Calculated properties

Formula, Symmetry, System, Theory, Remark, Formation energy [eV per atom]
LiSiGeAs3, Cc, -, HSE06, -, -0.23
Sn3SiGe, Imma, -, PBEsol, -, 0.10
Bi3Mg4Rb4As, I4mm, -, optB88-vdW, doubtful: it includes the strain energy of another functional's geometry, -0.65
tetragonal perovskite SnSrO3, -, -, HSE06, -, -2.31
Co5Ru2, R-3m, -, r2SCAN+rVV10, doubtful: it includes the strain energy of another functional's geometry, 0.13
Bi3AsS6, Cmc21, -, PET-MAD-S 1.6 (machine-learned potential), -, -0.32
NbTa2CN2, P3m1, -, r2SCAN+SOC, doubtful: it includes the strain energy of another functional's geometry, -1.01
Hf6CN5, Cmmm, -, HSE06, doubtful: it includes the strain energy of another functional's geometry, -1.69
Sn2AuAg5, Amm2, -, PBEsol, -, 0.00
SrCaMgAsSb, Cmc21, -, revTPSS, doubtful: it includes the strain energy of another functional's geometry, -1.07
Ag2RbCl3, Immm, -, HSE06, -, -1.10
ZrSi2-type HfGe2, -, -, MACE-MPA-0 (machine-learned potential), -, -0.50
PtTeCl2, P-1, "sheet, 1 layer", r2SCAN+rVV10, -, -0.57
AgBi2SbTe4, I4/mmm, -, BLYP, doubtful: it includes the strain energy of another functional's geometry, 0.03
SnAu9, C2/m, -, PBEsol, -, -0.02
HgZn3Ge2Te8, C2, -, PET-OMAD-S (machine-learned potential), -, -0.18